| Crystal | Functional | Result |
|---|---|---|
| film of Ta(110) on CdF2(110), fit 2 | r2SCAN+rVV10 | minimum atom–atom distance between film and substrate 2.09 angstrom; interfacial dipole 1.21 eV |
| film of Pt(111) on RbBr(100) | r2SCAN+rVV10 | minimum atom–atom distance between film and substrate 2.71 angstrom; interfacial dipole 2.18 eV |
| film of TiAl(110) on ZnSe(100) | r2SCAN+rVV10 | minimum atom–atom distance between film and substrate 2.64 angstrom; interfacial dipole -0.252 eV |
| film of NiTe2(0001) on MoO3(100) | r2SCAN+rVV10 | minimum atom–atom distance between film and substrate 3.03 angstrom; interfacial dipole -2.00 eV |
| P42/mnm RuO2(101) on Fm-3m PbF2(110) | r2SCAN+rVV10 | minimum atom–atom distance between film and substrate 2.09 angstrom; interfacial dipole 1.25 eV |
| film of V2AlC(0001) on CdF2(111) | r2SCAN+rVV10 | minimum atom–atom distance between film and substrate 2.05 angstrom; interfacial dipole 0.303 eV |
| film of HfSi(210) on monoclinic HfO2(10-1) | r2SCAN+rVV10 | minimum atom–atom distance between film and substrate 2.03 angstrom; interfacial dipole 0.485 eV |
| film of Mo2N(001) on SrO2(001) | r2SCAN+rVV10 | minimum atom–atom distance between film and substrate 1.73 angstrom; interfacial dipole -1.62 eV |
| film of TaS2(0001) on ZrSi2(010), fit 4 | r2SCAN+rVV10 | minimum atom–atom distance between film and substrate 2.52 angstrom |
| film of Cr(110) on cubic C(110), fit 3 | r2SCAN+rVV10 | minimum atom–atom distance between film and substrate 1.92 angstrom |
| film of CuS2(100) on CaSe(100) | r2SCAN+rVV10 | minimum atom–atom distance between film and substrate 2.83 angstrom; interfacial dipole 0.758 eV |
| P63/mmc Nb2GaC(0001) on Pna21 MgSiN2(010) | r2SCAN+rVV10 | minimum atom–atom distance between film and substrate 2.05 angstrom; interfacial dipole 1.45 eV |
| film of YCu5(10-10) on SnO2(100) | r2SCAN+rVV10 | minimum atom–atom distance between film and substrate 2.01 angstrom; interfacial dipole -2.70 eV |
| film of Gd2BiO2(101) on AlGaN2(100) [wurtzite (11-20)] | r2SCAN+rVV10 | minimum atom–atom distance between film and substrate 1.76 angstrom; interfacial dipole -1.29 eV |
| P4/mmm MnIr(112) on F-43m ZnS(110) | r2SCAN+rVV10 | minimum atom–atom distance between film and substrate 2.24 angstrom; interfacial dipole -0.712 eV |
| film of YPt3(110) on Bi2S3(100) | r2SCAN+rVV10 | minimum atom–atom distance between film and substrate 2.23 angstrom; interfacial dipole 0.423 eV |